Simulation summary

low-density amorphous InGaZnO₄ (4.75 g/cm³), O atom (bonded to 2 In and 1 Ga; 3.78 Å from the defect) at interstitial H (charge -1; as H on metal; nearest metals In at 1.7 Å, Zn at 2.8 Å, Ga at 3.6 Å and Ga at 3.8 Å) | HSE06 on r2SCAN geometries (remark: such values missed their lab check; a learned potential made the glass; usually not the lowest form at this charge) | quadrupole coupling C_Q of ¹⁷O: 4.85 MHz